First-principles data

Sc12Ni6Bi [Im-3] was studied in r2SCAN meta-GGA, where its net magnetic moment equals 0.00 μB/atom.